{"compound": "the reaction CH3OH* → CH2OH* + H* on Ru(0001) precovered with 1.9 chd per nm²", "system": "1.59 nm² cell, chd: 1,3-cyclohexadiene", "method": "harmonic transition-state theory on RPBE//rev-vdW-DF2", "remark": "any barrier to entering the layer is left out", "log10 of the unblocked reaction probability per gas-surface encounter at 300 °C (no blocking by the layer)": -13.1}
{"compound": "Hf(NMe2)4 adsorbed on bare rutile GeO2(110)", "system": "non-dissociative adsorption, θ = 0.93 nm⁻²", "method": "RPBE-D3//r²SCAN+rVV10", "remark": "not checked against measurements; depends on the slab's thickness; at best metastable, as a reacted form is lower in r2SCAN+rVV10", "energy of adsorption, negative when adsorption is favorable [eV]": -1.85}
{"compound": "reactant complex of the gas-phase reaction MoO2(acac)2 + cyclo[NHSiH2NHSiH2] → MoO2(cyclo[NSiH2NHSiH2])(acac) + Hacac", "system": "singlet; second reactant: a molecular model of a silazane ring of two Si; surface modeled: silicon nitride; Hacac: acetylacetone (enol), acac: acetylacetonate", "method": "ωB97X-D3(BJ)", "remark": "a structure keeps a stray imaginary mode", "entropy change from the isolated reactants at 298 K and 1 bar [J/(mol K)]": -168.5}
{"compound": "a-InGaZnO (In:Ga:Zn = 1:2:1)", "system": "Ga atom (bonded to 4 O; 3.75 Å from the defect) at an O vacancy (charge 0; the missing O was bonded to 1 In and 2 Ga; nearest metals Ga at 1.6 Å, In at 1.9 Å, Ga at 2.4 Å, Zn at 2.8 Å and In at 3.6 Å)", "method": "r2SCAN", "remark": "not checked against measurements; a learned potential made the glass; with the core hole its sign may differ", "Ga 1s BE shift (initial state only) vs. mean Ga BE of the defect-free film [eV]": -0.05, "initial-state gallium 1s core-electron binding energy minus that of the same atom without the defect [eV]": -0.05}